Simulation summary

hcp Co (space group P63/mmc)
functional: AM05
near-Fermi-level density of states (DOS, window half-width ≈ 0.2 eV): 0.828 states/eV per atom
spin polarisation near the Fermi level: -62.92 %
maximum atom-resolved spin moment: 1.681 μ_B
lab value: ordered moment = 1.72 μB (for Co, 0 K, neutron diffraction)

VSiGe (space group P3212)
functional: PBEsol
near-Fermi-level density of states (DOS, window half-width ≈ 0.2 eV): 0.591 states/eV per atom

magnesium platinum gallium germanide (Mg4Pt2GaGe) (space group No. 187)
functional: WC
near-Fermi-level density of states (DOS, window half-width ≈ 0.2 eV): 0.163 states/eV per atom

copper silicide (Cu7Si) (space group No. 225), ε_[110] = +0.5%, uniaxial
functional: r2SCAN+rVV10
near-Fermi-level density of states (DOS, window half-width ≈ 0.2 eV): 0.256 states/eV per atom
energy relative to the unstrained structure: 0.151 meV per atom
σ (uniaxial, tension positive): 0.867 GPa

Au-Pt-Zn compound AuPt2Zn (space group No. 119), -3% biaxial (001) strain at constant perpendicular cell length
functional: r²SCAN
near-Fermi-level density of states (DOS, window half-width ≈ 0.2 eV): 0.546 states/eV per atom
average vF: 4.635 10⁵ m/s
energy relative to the unstrained structure: 39.49 meV per atom
⟨σ∥⟩ (tension positive): -14.87 GPa

alpha-elemental tin, +4.5% biaxial (001) strain at constant perpendicular cell length
functional: PBEsol
near-Fermi-level density of states (DOS, window half-width ≈ 0.2 eV): 0.125 states/eV per atom
energy relative to the unstrained structure: 35.84 meV per atom
⟨σ∥⟩ (tension positive): 3.319 GPa

NbNi2 (space group Immm), +3.6% biaxial strain in the (001) plane, other dimensions held
functional: LDA (VWN)
near-Fermi-level density of states (DOS, window half-width ≈ 0.2 eV): 0.779 states/eV per atom
average vF: 3.396 10⁵ m/s

Pd3TeS3Se2 (space group P3m1)
functional: vdW-DF2
near-Fermi-level density of states (DOS, window half-width ≈ 0.2 eV): 0.443 states/eV per atom

Ca-Ru-Zn compound CaRuZn (space group No. 74)
functional: optB86b-vdW
near-Fermi-level density of states (DOS, window half-width ≈ 0.2 eV): 0.598 states/eV per atom

Ti-Mo-Pt compound Ti2Mo2Pt (space group No. 139)
functional: PBEsol
near-Fermi-level density of states (DOS, window half-width ≈ 0.2 eV): 0.562 states/eV per atom
Hill shear modulus: 91.27 GPa
E_VRH: 240.5 GPa
elastic tensor component C11: 343.6 GPa
elastic tensor component C12: 176.2 GPa
elastic tensor component C13: 143.8 GPa

barium magnesium copper phosphide (BaMgCu2P2) (space group No. 164), +1% biaxial (11-20) strain at constant perpendicular cell length
functional: BEEF-vdW
near-Fermi-level density of states (DOS, window half-width ≈ 0.2 eV): 0.080 states/eV per atom
energy relative to the unstrained structure: 1.784 meV per atom
⟨σ∥⟩ (tension positive): 1.498 GPa

Ti-Cu-Ir compound TiCu2Ir (space group No. 25)
functional: TM
near-Fermi-level density of states (DOS, window half-width ≈ 0.2 eV): 0.542 states/eV per atom
average vF: 3.482 10⁵ m/s